Simulation summary

Task: estimate the GGA-PBE result for ZrTiN2 [P4/mmm].
Answer: electronic density of states near the Fermi level (within about 0.2 eV) 0.435 states/eV per atom, average Fermi velocity 6.998 10⁵ m/s and relative energy vs. the C2/m polymorph 23.47 meV atom⁻¹

Task: estimate the AM05 result for the hafnium zirconium vanadium nitride HfZrVN$_{3}$ [P3m1, trigonal] (remark: doubtful).
Answer: electronic density of states near the Fermi level (within about 0.2 eV) 0.489 states/eV per atom

Q: What does PBE+D3(BJ) give for AuAlCl4 [R-3m]?
A: The electronic density of states near the Fermi level (within about 0.2 eV) is 1.009 states/eV per atom.

Q: What does GGA-PBEsol give for Sn3Bi2 [Pn-3m] (at 0.5 GPa) (remark: doubtful: the k-mesh, or the interpolation on it, may be too coarse)?
A: The electronic density of states near the Fermi level (within about 0.2 eV) is 0.302 states/eV per atom.

Task: estimate the DFT-LDA result for the copper zinc tin oxide Cu$_{2}$ZnSnO$_{4}$ [P-3m1, trigonal] ((0001) biaxial strain, ε = -0.5%).
Answer: electronic density of states near the Fermi level (within about 0.2 eV) 0.561 states/eV per atom

Q: What does GGA-PBEsol give for intermetallic LaAl$_{4}$ [I4/mmm, tetragonal]?
A: The electronic density of states near the Fermi level (within about 0.2 eV) is 0.496 states/eV per atom.

Q: What does BLYP give for intermetallic Ti$_{2}$W$_{5}$ [Fmmm, orthorhombic] (+1% axial strain in the [100] direction)?
A: The electronic density of states near the Fermi level (within about 0.2 eV) is 0.908 states/eV per atom, the strain energy per atom is 1.379 meV atom⁻¹ and the uniaxial stress (tension positive) is 2.485 GPa.

Task: estimate the r²SCAN result for the cobalt palladium silicide Co$_{3}$PdSi$_{4}$ [R3, rhombohedral].
Answer: electronic density of states near the Fermi level (within about 0.2 eV) 0.409 states/eV per atom

Task: estimate the GGA-PBE result for ordered CdS$_{0.5}$Se$_{0.5}$ [R-3m, rhombohedral] (using the Hg$_{2}$SSe cell parameters) (remark: doubtful).
Answer: electronic density of states near the Fermi level (within about 0.2 eV) 0.114 states/eV per atom

Q: What does PW91 give for the hafnium tungsten nitride HfWN$_{2}$ [P-6m2, hexagonal] (+2.4% (0001) biaxial strain, out-of-plane dimension fixed)?
A: The electronic density of states near the Fermi level (within about 0.2 eV) is 0.336 states/eV per atom and the average Fermi velocity is 2.642 10⁵ m/s.

Q: What does revPBE give for AgSn2 [I4/mmm]?
A: The electronic density of states near the Fermi level (within about 0.2 eV) is 0.391 states/eV per atom and the average Fermi velocity is 9.985 10⁵ m/s.

Q: What does r²SCAN give for elemental iron (Fe) [Fm-3m, cubic] ((001) biaxial strain, ε = -0.8%) (remark: doubtful)?
A: The electronic density of states near the Fermi level (within about 0.2 eV) is 1.518 states/eV per atom and the average Fermi velocity is 3.910 10⁵ m/s.

Q: What does GGA-PBE give for CaIrO$_{2}$S [P4/mmm, tetragonal]?
A: The electronic density of states near the Fermi level (within about 0.2 eV) is 0.745 states/eV per atom.

Task: estimate the GGA-PBEsol result for GePbCSn [P3m1, trigonal].
Answer: electronic density of states near the Fermi level (within about 0.2 eV) 0.355 states/eV per atom

Q: What does GGA-PBE give for a sheet of AlTaSe$_{2}$Te$_{2}$?
A: The electronic density of states near the Fermi level (within about 0.2 eV) is 0.307 states/eV per atom.

Q: What does GGA-PBE give for intermetallic FePt$_{2}$Ni [P4/mmm, tetragonal]?
A: The electronic density of states near the Fermi level (within about 0.2 eV) is 0.819 states/eV per atom, the average Fermi velocity is 3.536 10⁵ m/s, the spin polarization ratio near the Fermi energy is -53.83 % and the maximum local spin moment is 3.078 μ_B.

Q: What does SCAN give for Ge$_{5}$C [I-4m2, tetragonal]?
A: The electronic density of states near the Fermi level (within about 0.2 eV) is 0.088 states/eV per atom.

Q: What does GGA-PBEsol give for Sr2RuSnO6 [I4/m] (under uniaxial strain of +1% in the [001] direction)?
A: The electronic density of states near the Fermi level (within about 0.2 eV) is 0.504 states/eV per atom, the spin polarization ratio near the Fermi energy is -99.67 %, the maximum local spin moment is 1.056 μ_B, the strain energy per atom is 0.990 meV atom⁻¹ and the uniaxial stress (tension positive) is 2.291 GPa.

Task: estimate the GGA-PBEsol result for the magnesium aluminum germanide MgAl$_{2}$Ge$_{2}$ [P-3m1, trigonal].
Answer: electronic density of states near the Fermi level (within about 0.2 eV) 0.181 states/eV per atom

Task: estimate the rVV10+SOC result for copper(I) gallium oxide (CuGaO$_{2}$) [I4mm, tetragonal] (at 8 GPa).
Answer: electronic density of states near the Fermi level (within about 0.2 eV) 0.332 states/eV per atom and average Fermi velocity 4.861 10⁵ m/s

Q: What does DFT-LDA give for GeSi2C3 [P3m1]?
A: The electronic density of states near the Fermi level (within about 0.2 eV) is 0.234 states/eV per atom.

Q: What does GGA-PBE give for SrCuOSe [Cmcm, orthorhombic] (using the SrCuOS cell parameters)?
A: The electronic density of states near the Fermi level (within about 0.2 eV) is 0.287 states/eV per atom.

Task: estimate the GGA-PBE result for Ag2CdTl [Pmm2].
Answer: electronic density of states near the Fermi level (within about 0.2 eV) 0.305 states/eV per atom and average Fermi velocity 10.04 10⁵ m/s

Q: What does vdW-DF-C09 give for Hf$_{2}$Zr$_{2}$C$_{3}$N [R-3m, rhombohedral] ((0001) biaxial strain, ε = +1%)?
A: The electronic density of states near the Fermi level (within about 0.2 eV) is 0.146 states/eV per atom.